First-principles data

| crystal | symmetry | theory | remark | formation energy [eV per atom] | experiment |
|---|---|---|---|---|---|
| ordered Cs0.5K1.5AuP | Pm | LDA | doubtful: it includes the strain energy of another functional's geometry | -0.49 | - |
| Mg2Pd3Sn | P-3m1 | LDA | - | -0.72 | - |
| Sc2MoSi5 | I4mm | MS-PBEl | doubtful: it includes the strain energy of another functional's geometry | -0.15 | - |
| SrZrO3 | R-3c | LDA | doubtful: it includes the strain energy of another functional's geometry | -3.70 | SrZrO3 (Pnma): formation enthalpy -1778.2 kJ/mol (298 K) |
| BaPdSe2O6 | C2/c | MACE-MPA-0 (machine-learned potential) | - | -1.44 | - |
| LaTiBiO6 | P312 | r²SCAN+rVV10 | - | -2.58 | - |
| K4AuI2Cl | P2/m | r2SCAN | - | -1.51 | - |
| Mg2Zn4S5Te | P3 | LDA | - | -1.00 | - |